Computed values

compound  symmetry  case  method  V/N [A^3/atom]
Ag₂PdSn  Pmm2, No. 25  -  PW91  18.4
Pt2GeSi  P21  -  PET-OMat-S (machine-learned potential)  16.7
TaVSn2S6TeSe  P3m1  +1.6% biaxial strain in the (0001) plane  rVV10  23.6
Cu4GeP10  R3m  -  MACE-MPA-0 (machine-learned potential)  17.3